{"formula": "gaseous Ga(SiH3)", "case": "name: (silyl)gallium", "xc": "binary-encounter-Bethe (BEB) theory on Hartree-Fock orbitals with an ωB97M-V threshold", "remark": "not checked against measurements", "total electron impact ionisation cross-section at 8 eV [Å²]": 0.107, "total electron impact ionisation cross-section at 10 eV [Å²]": 0.841, "total electron impact ionisation cross-section at 12 eV [Å²]": 1.48, "total electron impact ionisation cross-section at 15 eV [Å²]": 2.89, "total electron impact ionisation cross-section at 20 eV [Å²]": 5.00, "total electron impact ionisation cross-section at 30 eV [Å²]": 7.39}
{"formula": "the reaction SiClN(CH3)2* → SiN(CH3)2* + Cl* on Mo/Si-terminated tetragonal MoSi2(110)", "xc": "RPBE//rev-vdW-DF2", "barrier height from the adsorbed reactant to the transition state [eV]": 0.31}
{"formula": "first transition state in the aqueous cleavage of the Si-N bond of Si(NH2)(OH)2-NHSiH3 (a cluster model of silicon nitride) by F⁻", "case": "3 further explicit waters, etchant at 1 mol/L, associative path; at this point: Si-F forms", "xc": "B3LYP-D4/C-PCM", "Si-N bond distance (bond to the leaving group) [Å]": 1.721, "modulus of the imaginary frequency ωi [cm⁻¹]": 120, "r(Si–F, forming) [Å]": 2.358, "angle between the forming bond and the leaving-group bond [degrees]": 78}
{"formula": "low-density a-InGaZnO4 model with ρ = 5.24 g·cm⁻³", "case": "O atom (bonded to 1 Ga and 2 Zn; to 1 In, 1 Ga and 1 Zn without the defect; 3.25 Å from the defect) at interstitial H (charge +1; as a hydroxyl; nearest metals Zn at 2.6 Å, Zn at 2.6 Å, In at 2.8 Å, In at 2.9 Å and Ga at 3.2 Å)", "xc": "r²SCAN", "remark": "such values missed their lab check; a learned potential made the glass", "¹⁷O quadrupolar coupling constant C_Q [MHz]": 5.13, "ηQ": 0.72}
{"formula": "atomic Cl adsorbed on Mo(110) precovered with 5.3 C per nm²", "case": "1.12 nm² cell", "xc": "rev-vdW-DF2", "remark": "this method missed its lab check on clean surfaces; the surface itself rearranges; the layer has a lower arrangement that the search missed", "chemisorption or physisorption energy (negative if bound) [eV]": -4.34, "weakening of adsorption relative to the clean surface (positive if weaker) [eV]": 0.08}
{"formula": "surface reaction RhCl(PF3)_ads → RhCl_ads + PF3_ads on Rh(111) with an O precoverage of 6.0 × 10¹⁴ atoms/cm²", "case": "cell cross-section 1.01 nm^2", "xc": "optB88-vdW//rev-vdW-DF2", "remark": "the same calculation in rev-vdW-DF2 missed its lab check on clean surfaces' barriers; the barrier may be too high, as the path starts above the reactants' lowest state; the layer rearranges into a higher form than its reference, and a lower one may exist; the barrier may be too low, as DFT didn't follow the whole path", "barrier height from the adsorbed reactant to the transition state [eV]": 0.97, "activation energy of the reverse reaction from the separately adsorbed products [eV]": 1.41, "transition-state energy relative to that on the clean surface, both referenced to the gas phase [eV]": 1.33}
{"formula": "beta-Si3N4 (0001) surface, 6.0 NH2/nm² + 6.0 NH/nm²", "case": "reaction N-Hf(NEtMe)3* + NH3 → N-Hf(NH2)(NEtMe)2* + HNEtMe (co-reactant's ligand exchange; following N-H* + Hf(NEtMe)4 → N-Hf(NEtMe)3* + HNEtMe; the grafted Hf is bonded to one NH and one NH2 of the surface), periodic surface cell, 1.50 nm²", "xc": "rev-vdW-DF2//r2SCAN+rVV10", "remark": "r2SCAN+rVV10 missed its lab check on barriers", "activation energy from the adsorbed state [eV]": 0.95, "energy of the transition state above the separated reactants [eV]": 0.32, "ΔE‡_rev (adsorbed products) [eV]": 0.26}
{"formula": "amorphous Ga2O3", "case": "O atom (bonded to 3 Ga; 2.96 Å from the defect) at an O vacancy (charge +2; the missing O was bonded to 3 Ga; nearest metals Ga at 2.1 Å, Ga at 2.1 Å, Ga at 2.3 Å, Ga at 2.7 Å and Ga at 3.1 Å)", "xc": "r²SCAN", "remark": "such values missed their lab check; a learned potential made the glass", "¹⁷O quadrupolar coupling constant C_Q [MHz]": 6.08, "ηQ": 0.68}
{"formula": "reaction Ge(GeH3)2F-GeH3 + HF2⁻ (Ge-Ge cleavage, aqueous, Ge cluster model)", "case": "3 extra explicit H2O, [etchant] = 1 M, associative pathway", "xc": "r2SCAN-D4/SMD//B3LYP-D4", "remark": "this method missed its lab check", "ΔG of the reactant complex vs. separated reactants (25 °C) [kJ/mol]": 23.3, "Gibbs energy change from the separated reactants to the first intermediate (adduct) at 25 °C [kJ/mol]": 29.0, "relative free energy of the bond-cleaved second intermediate bearing a new group on its center (25 °C, sum of isolated reactants set to zero) [kJ/mol]": 117.7, "Gibbs free energy change from the separated reactants to the product complex at 25 °C [kJ/mol]": 12.3}
{"formula": "dissociation of adsorbed Rh(CH3CH(CH2)CH3) into adsorbed Rh and adsorbed CH3CH(CH2)CH3 on Al/Rh-terminated RhAl(110)", "xc": "harmonic transition-state theory on r2SCAN+rVV10//rev-vdW-DF2", "remark": "the same calculation in rev-vdW-DF2 missed its lab check on barriers", "log10 k_fwd (s⁻¹) at 200 °C": 2.7, "log10 k_fwd (s⁻¹) at 300 °C": 4.4, "log10 k_fwd (s⁻¹) at 400 °C": 5.6, "base-10 logarithm of the per-site reverse rate constant in s⁻¹ at 300 °C and unit coverages": 9.2}
{"formula": "stepped Si(001)-(2×1) (rebonded SB steps, otherwise clean)", "case": "reaction H* + H* → H2(g) (recombinative desorption) at the two atoms of the upper terrace's last dimer (Si-H and Si-H), periodic surface cell, 4.73 nm²", "xc": "transition-state theory on rev-vdW-DF2//r2SCAN+rVV10", "remark": "r2SCAN+rVV10 missed its lab check on barriers; the steps were kept buckled, though a level form with spins is lower in some methods", "log₁₀ of the first-order rate constant for barrier crossing at 400 °C, in s⁻¹": -2.9, "log₁₀ of the first-order rate constant for barrier crossing at 600 °C, in s⁻¹": 0.9, "log₁₀ of the first-order rate constant for barrier crossing at 800 °C, in s⁻¹": 3.3, "log₁₀ of the first-order rate constant for barrier crossing at 1000 °C, in s⁻¹": 4.9}
{"formula": "(110)-oriented θ-CuAl2 (Al-terminated)–F–θ-CuAl2 (Al2-terminated) sandwich with 11.5 interlayer atoms per nm²", "case": "stack order bottom → top, close-packed rows ∥", "xc": "PBEsol + Landauer transport", "remark": "the same calculation in r2SCAN missed its lab check on sharp joins of pure metals; an idealized interface; may not be converged; a lower structure may exist", "resistance-area product [fΩ m²]": 8.83, "average reflection probability R [%]": 89.1, "Landauer conductance divided by cross-sectional area [×10¹⁵ S/m²]": 0.1009}
{"formula": "freestanding (111)-oriented monoclinic Hf0.5Zr0.5O2 (P21/c) thin film with a thickness of 5 cation layers", "case": "5 H2O adsorbed on each side of the slab per 49 Å² cell, alternating Hf and Zr cation planes", "xc": "one-shot HSE06 on r2SCAN+rVV10 orbitals and geometries", "remark": "not checked against measurements; some molecules are loosely bound and turn easily; sensitive to the arrangement of H; the k-mesh can miss a band edge", "electron affinity (EA) from the bulk conduction band minimum, higher-vacuum-level face [eV]": 0.76, "E_vac − E_CBM(bulk) at the face with the lower vacuum level [eV]": 0.67}
{"formula": "Al(CH3CH(CH2)CH3)2F adsorbate on the (110) face of NiAl terminated by aluminum and nickel", "xc": "detailed balance with unit sticking on rev-vdW-DF2", "remark": "this method missed its lab check on binding energies", "common logarithm of the desorption rate coefficient k_des in s⁻¹ at 200 °C": 0.6, "common logarithm of the desorption rate coefficient k_des in s⁻¹ at 300 °C": 3.7, "common logarithm of the desorption rate coefficient k_des in s⁻¹ at 400 °C": 5.9}
{"formula": "amorphous Ga-Zn-O with Ga:Zn = 1:1", "case": "Ga atom (bonded to 4 O at 1.82 to 1.93 Å), melt-quench model no. 1, without defects", "xc": "r2SCAN with semicore states", "remark": "such values missed their lab check; a learned potential made the glass", "gallium-71 quadrupolar coupling C_Q [MHz]": -25.1}
{"formula": "aqueous cleavage of the Ge-Si bond of GeH-Si at a corner of a ten-atom cage cut from silicon and capped with H, as on a (111) face, with Si elsewhere (a cluster model of SiGe) by F⁻", "case": "with 3 extra water molecules treated explicitly, 1 mol L⁻¹ etchant, direct pathway involving no adduct", "xc": "ωB97M-V/SMD//B3LYP-D4", "remark": "this method missed its lab check", "ΔG of the reactant complex vs. separated reactants (25 °C) [kJ/mol]": 31.9, "Gibbs energy of the first transition state relative to the separated reactants (Ge-F forms, Ge-O forms and Ge-Si breaks, 25 °C) [kJ/mol]": 163.3, "Gibbs energy with respect to the infinitely separated reactants of the intermediate with the bond cleaved and a new group attached to the centre at 25 °C [kJ/mol]": 153.1, "G_rel of the 2nd TS (H transfer, 25 °C, reference: reactants at infinite separation) [kJ/mol]": 169.2, "Gibbs free energy change from the separated reactants to the product complex at 25 °C [kJ/mol]": 67.4}
{"formula": "dissociation of adsorbed Ta(CH3O)5 into adsorbed Ta(CH3O)4 and CH3O on the Al-terminated Al3Ta(110) surface precovered with 17.2 aluminum atoms per nm²", "case": "cell cross-section 1.86 nm^2", "xc": "rev-vdW-DF2", "remark": "the barrier may be too high, as the path starts above the reactants' lowest state", "TS Ta···O distance (bond cleavage) [Å]": 2.28, "transition-state imaginary-mode wavenumber with immobile slab atoms, sign dropped [cm⁻¹]": 26, "q_Bader(ads) at the TS [e]": -2.00, "zero-point energy contribution to the forward activation barrier [eV]": 0.03}
{"formula": "pair of bare Cu(111) and, as its reference, amorphous SiO2 with 4.1 OH/nm²", "case": "initial uptake of (cyclopentadienyl)tris(dimethylamido)hafnium after the inhibitor 1,3-dimethylimidazol-2-ylidene (100 Pa; a full layer wherever it stays), p_precursor = 10 Pa", "xc": "transition-state theory on r2SCAN+rVV10 (no better than guessing on published processes)", "remark": "this method missed its lab check on sticking probabilities; first steps on ideal surfaces, not a film's selectivity; one patch of a glass that a learned potential made; the slab has a lower form; this approach missed its lab check on selectivity; uptake on Cu(111) is rough; uptake on SiO2 may be too high", "log10[uptake rate on Cu(111) / uptake rate on SiO2] at 150 °C": -17.5, "log10[uptake rate on Cu(111) / uptake rate on SiO2] at 250 °C": -15.4, "log10[uptake rate on Cu(111) / uptake rate on SiO2] at 350 °C": -13.9}
{"formula": "clean Ru(0001)", "case": "C atom (in C6H5CoO; bonded to O and Co, and to 3 Ru of the surface) of reacted CoCp(CO)2 (split into C6H5CoO (on Ru) and CO (on Ru)), at a coverage of 0.99/nm²", "xc": "r2SCAN on r2SCAN+rVV10 geometries", "remark": "other products may be lower", "Q_Bader of C (ground state) [e]": 0.47, "C Bader charge (core-hole state, incl. hole charge) [e]": -0.23, "Bader electrons gained by the adsorbate upon core-hole creation (overestimates the charge transfer)": 1.07}
{"formula": "wurtzite-structured ZnO(10-10) with no adsorbates", "case": "reaction SiMe3(NMe2) → SiMe3* + NMe2* (dissociative adsorption), periodic surface cell, 1.34 nm²", "xc": "HSE06-D3(BJ)//r2SCAN+rVV10", "remark": "r2SCAN+rVV10 missed its lab check on barriers; a structure isn't fully relaxed; charge probably enters the slab's conduction band, so it's sensitive to the k-mesh and method", "reverse activation barrier Ea(rev) [eV]": 0.45}
{"formula": "hydrogenated amorphous carbon (a-C:H, 36 at.% H, C96H54 cell)", "case": "one H2O molecule", "xc": "PBE0-D3(BJ) on r2SCAN+rVV10 geometries", "remark": "not checked against measurements; the glass is a bond-switching model; for the intact gas, which may also react with the glass", "median permeation barrier over 5 cells (highest point on the lowest-barrier path through the glass, relative to the free gas) [eV]": 0.99, "median Ea for diffusion (highest transition state on the easiest route through the glass vs. the most stable site, n = 5 cells) [eV]": 1.36}
{"formula": "gold", "sg": "Fm-3m", "case": "O interstitial migration", "xc": "r2SCAN+rVV10 + harmonic transition-state theory on rescaled r2SCAN geometries and vibrations", "remark": "the same calculation in r2SCAN missed its lab check on diffusivities; most of the impurity would be trapped at vacancies, so a measured diffusivity would be lower", "log₁₀[D(100 °C)/(m² s⁻¹)]": -13.5, "log₁₀[D(400 °C)/(m² s⁻¹)]": -10.3, "log₁₀[D(800 °C)/(m² s⁻¹)]": -8.8, "effective activation energy of diffusivity, −kB d(ln D)/d(1/T), at 400 °C [eV]": 0.54, "base-10 logarithm of the Arrhenius prefactor for diffusion in m²/s at 400 °C": -6.3}
{"formula": "gas-phase reaction GaH3(thf) → GaH3 + THF", "case": "thf: tetrahydrofuran", "xc": "a collision-limit estimate on ωB97M(2)//PBE0-D3(BJ)", "remark": "not checked against measurements", "log₁₀ of the upper-bound high-pressure-limit rate coefficient in s⁻¹ at 200 °C": 8.8, "log₁₀ of the upper-bound high-pressure-limit rate coefficient in s⁻¹ at 300 °C": 10.1, "log₁₀ of the upper-bound high-pressure-limit rate coefficient in s⁻¹ at 400 °C": 11.1}
{"formula": "amorphous In-Ga-Zn oxide (In:Ga:Zn = 10:1:1)", "case": "In atom (bonded to 5 O and 1 H; to 5 O without the defect; 1.97 Å from the defect) at interstitial H (charge -1; as H on metal; nearest metals Zn at 1.8 Å, In at 2.0 Å, In at 2.1 Å, Zn at 3.2 Å and In at 3.3 Å)", "xc": "LAK on r2SCAN geometries", "remark": "such values missed their lab check, which had only other elements; a learned potential made the glass; usually not the lowest form at this charge", "¹¹⁵In NMR quadrupolar coupling parameter C_Q [MHz]": 221}